First-principles data

Crystal, Case, Theory, Remark, Average reaction energy from zero to this coverage [eV]
"rearranged form of bare β-Si3N4(0001), after adsorbing 2.7 Cl per nm²", "reaction 1/2 Cl2(g) → Cl(surface), 1.50 nm² cell", RPBE//r2SCAN+rVV10, "not checked against measurements; a rebuilt layer, which a real surface needn't reach; its edge-sharing tetrahedra may be unusually reactive", -1.70
H-capped 4H-SiC(0001̄) with 3.1 H per nm² swapped for Br (one H on every top C before exchange), "reaction H(surface) + 1/2 Br2(g) → Br(surface) + 1/2 H2(g), 0.98 nm² cell", HSE06//r2SCAN+rVV10, r2SCAN+rVV10 missed its lab check on metals; on the hexagonally stacked one of this polytype's two terraces, 0.27
Ge(111):H (1 ML H on the top Ge atoms) after adsorption of 21.7 O per nm², "reaction H2O(g) → O(surface) + H2(g), 1.25 nm² cell", r2SCAN+rVV10, "this method missed its lab check on metals; a rebuilt layer, which a real surface needn't reach", -0.16
monolayer F-terminated Si(111) (one F per top Si atom) after uptake of a further 6.9 F atoms per nm², "reaction HF(g) → F(surface) + 1/2 H2(g), 1.15 nm² cell", r2SCAN+rVV10, "this method missed its lab check on metals; a rebuilt layer, which a real surface needn't reach", -1.15